First-principles data

CH₃ on Si-terminated tetragonal WSi₂(112) with 18.5 preadsorbed W atoms per nm², surface cell area 1.24 nm²
functional: rev-vdW-DF2
remark: the layer is metastable
shortest C-W distance (adsorbate C, surface W): 2.21 Å
shortest H-W distance (adsorbate H, surface W): 2.04 Å
length of the longest C-H bond within the adsorbed species: 1.16 Å